{"compound": "InGaZnO₄ in the amorphous phase", "system": "O atom (bonded to 1 In and 2 Ga at 1.89 to 2.20 Å), quenched structure 1, no defects", "method": "r2SCAN", "remark": "such values missed their lab check; a learned potential made the glass", "electric quadrupole coupling constant C_Q of the O-17 nucleus [MHz]": 4.93, "asymmetry parameter η of the electric field gradient tensor": 0.32}
{"compound": "amorphous In-Ga-Zn oxide (In:Ga:Zn = 2:3:1)", "system": "O atom (neighbours Ga at 1.85 Å (which has 4 O), Ga at 2.01 Å (5 O), In at 2.15 Å (6 O); 2.48 Å from the defect) at an O vacancy holding one H (charge 0; as H on metal; the missing O was bonded to 1 In and 2 Ga; nearest metals In at 1.8 Å, Ga at 1.9 Å, Ga at 2.4 Å, Zn at 2.8 Å and In at 3.0 Å)", "method": "HSE06 on r2SCAN geometries", "remark": "not checked against measurements; a learned potential made the glass; this form is never the stable one in HSE06", "A_iso(¹⁷O) [MHz]": -21.9, "principal ¹⁷O hyperfine coupling constant of smallest magnitude [MHz]": -14.4, "intermediate-magnitude principal component of the oxygen-17 hyperfine interaction [MHz]": -14.8, "largest-magnitude ¹⁷O A-tensor principal component [MHz]": -36.6}
{"compound": "pristine CoSi₂(111) terminated by a complete Si–Co–Si triple layer", "system": "Cl atom (bonded to Si and Co of the surface) of reacted InCl3 (split into Cl2In (on Co and Si) and Cl (on Co and Si)), areal coverage of 0.91 per square nanometer", "method": "r2SCAN+rVV10", "remark": "other products may be lower", "r(Cl_ads–Si_surf) [angstrom]": 2.16, "r(Cl_ads–Co_surf) [angstrom]": 2.40, "z coordinate relative to the highest non-hydrogen atom of the slab without adsorbate [angstrom]": 1.7}
{"compound": "columbium", "space_group": "Im3̄m, #229", "system": "slip by 1/2[11̄1] on the (110) plane", "method": "LDA on r2SCAN geometries", "remark": "not checked against measurements", "γus (normal relaxation only) [mJ/m²]": 720}
{"compound": "TiSi2", "space_group": "Fddd", "system": "free-standing 0.62 nm thick (010) film, with a the shortest axis and c the longest, 9 atomic layers, both faces Si-terminated and cut 0.72 Å above the next Ti layer, with 4.9 Cl atoms/nm² adsorbed in an ordered layer on the top face, 300 K, current along [100], by projection on atomic spheres", "method": "r2SCAN", "fraction of the ballistic conductance carried by the adsorbed Cl atoms [%]": 1.8, "fraction of the ballistic conductance carried by layer 1 from the top (Si) [%]": 2.4, "fraction of the ballistic conductance carried by layer 2 from the top (Ti) [%]": 25.7, "fraction of the ballistic conductance carried by layer 3 from the top (Si) [%]": 2.8, "fraction of the ballistic conductance carried by layer 4 from the top (Si) [%]": 1.7, "fraction of the ballistic conductance carried by layer 5 from the top (Ti) [%]": 22.1}
{"compound": "Al5W", "space_group": "P6322", "system": "0.2 at.% excess W", "method": "PBEsol + dilute-defect thermodynamics", "remark": "the same calculation in r2SCAN missed its lab check on diffusion in compounds", "Q_eff for basal-plane diffusion via Al vacancies at 300 °C, E_f + Em [eV]": 1.74, "Q_eff ⊥ c (300 °C, Al antisite-vacancy pair, formation + migration) [eV]": 10.48, "effective activation energy for Al interstitial-mediated diffusion in the basal plane at 300 °C (formation + migration) [eV]": 4.98}
{"compound": "metathesis reaction TaBr₅ + SiCl₄ → TaBr₄Cl + SiBrCl₃ in the gas phase", "method": "ωB97M-V//ωB97X-D3(BJ)", "remark": "not checked against measurements", "enthalpy of activation at 298 K (singlet pathway, from separated reactants) [kJ/mol]": 90.4}
{"compound": "O-covered TiN(111) (1 ML O in the sites the next N layer would occupy), 1/3 of the O carrying H", "system": "reaction O-H* + Hf(NO3)4 → O-Hf(NO3)3* + HNO3, 0.93 nm² supercell", "method": "RPBE//r2SCAN+rVV10", "remark": "not checked against measurements", "overall reaction energy, separated reactants to separated products [eV]": 0.63, "energy of the separated products relative to the separated reactants, with surface annealing [eV]": 0.46}
{"compound": "6-atom Ir cluster on α-cristobalite SiO₂(101) with 4.9 F per 100 Å²", "system": "energetically preferred flat adsorption geometry", "method": "r2SCAN+rVV10", "remark": "the flat form isn't level", "shortest Ir-Ir internuclear distance in the cluster [angstrom]": 2.35, "closest contact with a surface F atom [angstrom]": 3.05, "sum of the Bader charges of the cluster atoms [e]": 0.14, "net spin magnetisation of the cluster by Hirshfeld partitioning [μ_B]": 0.1, "metal–support adhesion energy of the whole cluster, with the free cluster held in its adsorbed shape (positive if bound) [eV]": 0.97}
{"compound": "gaseous AsCl2(NHMe)", "system": "name: dichloro(methylamino)arsine", "method": "B2GP-PLYP-D3(BJ)//ωB97X-D3(BJ)", "remark": "not checked against measurements; the ion is at best metastable", "adiabatic IE [eV]": 8.97}
{"compound": "monoclinic hafnium dioxide", "space_group": "P2₁/c, #14", "system": "titanium at an interstitial site (Tiᵢ), μ_tot(q = +4) = 0 μB, μ_tot(q = +3) = 1 μB", "method": "HSE06", "remark": "from an extrapolated curve; such barriers missed their lab check, and real ones can be far lower", "classical thermal barrier for electron capture from the 1D configuration-coordinate model, starting charge state +4 [eV]": 1.82}
{"compound": "silicon (100) surface in the 2×1 reconstruction with one chlorine atom bonded to each dimer atom", "system": "Al atom (in C4H10Al; bonded to 2 C, and to Cl of the surface) of reacted AlEt3 (split into C4H10AlCl (with Cl from the slab, with no bond to the surface) and C2H5 (on Si)), areal coverage of 0.85 per square nanometer", "method": "r2SCAN+rVV10", "remark": "other products may be lower", "shortest Al–C bond length [angstrom]": 1.95, "length of the longest aluminum–carbon bond [angstrom]": 1.96, "r(Al_ads–Cl_surf) [angstrom]": 2.13, "z coordinate relative to the highest non-hydrogen atom of the slab without adsorbate [angstrom]": 2.7}
{"compound": "a single Cu adatom on Co(0001) with Zn in a quarter of its top layer", "method": "r2SCAN+rVV10", "remark": "not checked against measurements; the added element's arrangement is assumed", "adatom migration barrier for hopping in the most favorable direction [eV]": 0.368}
{"compound": "wurtzite aluminium nitride", "space_group": "P6₃mc, #186", "system": "oxygen–oxygen complex (O_N–O_N), q = -2", "method": "r2SCAN", "remark": "leaves out electrons in basins with no nucleus", "Bader charge of one N atom 2.9 Å from the defect center [e]": -2.42, "q_Bader(N) averaged over 2 atoms 3.3 Å from the defect center [e]": -2.40, "Bader charge of one Al atom 3.3 Å from the defect center [e]": 2.41, "Bader charge of one Al atom 3.4 Å from the defect center [e]": 1.98, "Bader charge of one N atom 3.8 Å from the defect center [e]": -2.38, "Bader charge of one N atom 4.1 Å from the defect center [e]": -2.40}
{"compound": "surface reaction CH₂N* → HCN* + H* on the Al-terminated γ-TiAl(110) surface", "method": "harmonic transition-state theory on RPBE//rev-vdW-DF2", "200 °C forward rate constant, log10(k/s⁻¹)": 6.1, "300 °C forward rate constant, log10(k/s⁻¹)": 7.3, "400 °C forward rate constant, log10(k/s⁻¹)": 8.2, "log10(k_rev/s⁻¹) at 300 °C, per site at unit coverages": 6.3}
{"compound": "gas-phase dissociative ionization e⁻ + SiMe(NHMe) → Si(NHMe) + CH3⁺ + 2 e⁻", "method": "CCSD(T)//ωB97X-D3(BJ)", "remark": "not checked against measurements", "thermochemical onset at 0 K [eV]": 12.90}
{"compound": "Au adatom on freestanding h-BN (monolayer) with a four-atom pore, made by removing one N and its three neighbours, with each of the 6 rim atoms capped by a single H", "method": "rev-vdW-DF2 on r2SCAN+rVV10 geometries", "remark": "not checked against measurements", "barrier to cross the sheet from its landing position [eV]": 1.15}
{"compound": "surface-bound SiH₂Cl on silicon-terminated Mo₃Si(110)", "method": "rev-vdW-DF2", "nearest-neighbour Si_ads–Mo_surf distance [angstrom]": 2.51, "shortest bond between an Si atom of the adsorbate and an Si atom of the surface [angstrom]": 2.73, "nearest-neighbour H_ads–Mo_surf distance [angstrom]": 1.85, "longest Si–H bond in the adsorbed species [angstrom]": 1.69, "intra-adsorbate Si–Cl bond length [angstrom]": 2.15}
{"compound": "gas-phase reaction Zr(MeCp)H3 → Zr(MeCp)H2 + H", "method": "ωB97M-V//PBE0-D3(BJ)", "remark": "not checked against measurements", "bond strength as the dissociation enthalpy at T = 298 K [kJ/mol]": 309.0, "Gibbs free energy change of the reaction at 298 K and 1 bar [kJ/mol]": 272, "Gibbs free energy change of the reaction at 500 K and 1 bar [kJ/mol]": 246, "Gibbs free energy change of the reaction at 700 K and 1 bar [kJ/mol]": 219}
{"compound": "V_O in an amorphous-HfO₂ stack between TaN(001) electrodes", "system": "site coordinated to 2 Hf and 1 Ta, 1.9 Å from the electrode's surface plane at interface 2, 8.0×10¹³ cm⁻²", "method": "r2SCAN", "remark": "one site in one model; the defect moves or rebonds away from this site", "Bader charge transfer from defect to electrode, in electrons gained by the electrode": 1.02, "minimum Hf-Hf distance across the vacant site [angstrom]": 3.19}
{"compound": "cadmium(II) telluride", "space_group": "F4̄3m, #216", "system": "(110) antiphase boundary, with a lateral rigid-body shift off the ideal structure, periodically repeated every 30 Å", "method": "TASK on r2SCAN geometries", "remark": "not checked against measurements", "theoretical bandgap narrowing [eV]": 0.950, "valence band maximum relative to that of the perfect crystal [eV]": 0.600, "conduction band offset relative to the perfect crystal (positive upward) [eV]": -0.350}
{"compound": "gas-phase reaction GaH2(NH2) → GaH(NH2) + H", "method": "a collision-limit estimate on CCSD(T)//PBE0-D3(BJ)", "remark": "not checked against measurements", "log10 of the upper limit to the high-pressure-limit rate constant (s⁻¹) at 200 °C": -21.2, "log10 of the upper limit to the high-pressure-limit rate constant (s⁻¹) at 300 °C": -14.5, "log10 of the upper limit to the high-pressure-limit rate constant (s⁻¹) at 400 °C": -9.8}
{"compound": "wurtzite-type GaN", "system": "(0001) thin film under +2% biaxial strain", "method": "PBEsol", "remark": "the same calculation in HSE06 missed its lab check", "theoretical band gap [eV]": 1.7}
{"compound": "electron-impact fragmentation of Ga(CF₃)₃ gas into the anion Ga(CF₃)₂⁻ and the cation CF₃⁺", "method": "ωB97M-V//ωB97X-D3(BJ)", "remark": "not checked against measurements", "thermochemical onset at 0 K [eV]": 9.05}
{"compound": "Cu2O(100) with 5.6 bridging OH per nm² (a model of copper's native oxide)", "system": "reaction MoCl5 → MoCl4* + Cl*, 1.43 nm² cell", "method": "HSE06-D3(BJ)//r2SCAN+rVV10", "remark": "r2SCAN+rVV10 missed its lab check on barriers; a lower path may exist; a spin crossing wasn't calculated", "ETS − E(separated reactants) [eV]": -2.10}
{"compound": "gas-phase dissociative ionization e⁻ + SnMe2I2 → SnMeI2⁺ + CH3 + 2 e⁻", "method": "r2SCAN-D4//ωB97X-D3(BJ)", "remark": "not checked against measurements", "thermochemical onset at 0 K [eV]": 9.80}
{"compound": "HF₂⁻-induced rupture of the Si–C bond of Si(OH)₃-CH₂SiH₃ (a molecular model of SiC or SiCO) in aqueous media", "system": "6 additional explicit water molecules, 1 M etchant, associative mechanism", "method": "LC-ωPBE-D3(BJ)/SMD//B3LYP-D4", "remark": "this method missed its lab check", "free energy of the pre-reaction complex with respect to the isolated reactants at 25 °C [kJ/mol]": 14.2, "ΔG‡(TS1) vs. separated reactants (Si–F formation, 25 °C) [kJ/mol]": 69.7, "Gibbs free energy change for forming the intermediate adduct from the separated reactants at 25 °C [kJ/mol]": 54.3, "Gibbs free energy of TS2 (Si–C bond cleavage with 3 H transfers) relative to the separated reactants at 25 °C [kJ/mol]": 162.7, "Gibbs free energy of the product complex relative to the separated reactants at 25 °C [kJ/mol]": -70.8}
{"compound": "gaseous TaEtCl2", "system": "name: dichloro(ethyl)tantalum", "method": "ωB97X-D3(BJ)", "remark": "a ground state's spin is unsure", "E_ZPE [eV]": 1.796}
{"compound": "alpha-gallia", "system": "gallium-site carbon (C_Ga), q = +1, C displaced from the lattice site, without electron-phonon scattering, isotropic average", "method": "r2SCAN + T-matrix and Boltzmann transport", "remark": "this method missed its lab check on dopants that give free carriers; the defect's scattering is probably a little low", "number density of defects degrading the 300 K lattice thermal conductivity by 10% [per cm³]": 4.1e+19, "number density of defects degrading the 300 K lattice thermal conductivity by 50% [per cm³]": 6.3e+20}
{"compound": "cleavage of a bond to I in SiI₂OCH(CH₂N(CH₃)₂)(CH₃)* forming SiIOCH(CH₂N(CH₃)₂)(CH₃)* and I* on NiSi(111) terminated by a mixed Ni/Si layer", "method": "rev-vdW-DF2", "TS Si···I distance (bond cleavage) [angstrom]": 3.70, "ν_imag of the transition state (magnitude, slab frozen) [1/cm]": 19, "q_ads(TS), net Bader charge [e]": -0.28, "E_ZPE(TS) − E_ZPE(IS) [eV]": -0.02}
{"compound": "single gas-phase pair of neutral Li and Ca atoms", "system": "vs. Ecm, classical scattering on the repulsive part of V(r), lowest state found", "method": "scalar-relativistic r2SCAN", "remark": "not checked against measurements", "elastic momentum-transfer cross section Qm at 100 eV [Å²]": 1.73, "elastic momentum-transfer cross section Qm at 300 eV [Å²]": 0.763, "elastic momentum-transfer cross section Qm at 1000 eV [Å²]": 0.288, "elastic momentum-transfer cross section Qm at 3000 eV [Å²]": 0.0961}
{"compound": "TiO₂ glass", "system": "one Ar atom, at the saddle point of the hop through one cell's limiting aperture, a ring window of 5 Ti and 5 O atoms, centered 1.46 Å from the closest atom of the undeformed glass, nearest contact Ar–O 2.40 Å", "method": "r2SCAN+rVV10", "remark": "a learned potential made the glass; bonds of the glass change; a lower path may be missing", "guest harm. vib. freq. (highest, glass fixed) [1/cm]": 320, "harmonic vibrational frequency of the guest's 2nd highest mode with the glass atoms frozen [1/cm]": 280}